formula; space group; system; functional; remark; result
SiF₄; #217; at 6 GPa; PET-OMat-S+D3(BJ) (machine-learned potential); without LO-TO splitting; top optical phonon 950 cm-1
chalcopyrite CdGeP2; I-42d; -2% biaxial strain in the (110) plane; DFT-PBEsol; -; "energy relative to the unstrained cell 7.888 meV/atom; mean in-plane stress, positive in tension -2.881 GPa"